{"compound": "C4MnSc3", "space_group": "#71", "method": "r2SCAN meta-GGA", "V/N [A^3/atom]": 11.4}
{"compound": "Ga2S3", "space_group": "#166", "method": "r²SCAN+rVV10, averaged at 300 K", "mean hole effective mass mh* [m₀]": 0.86}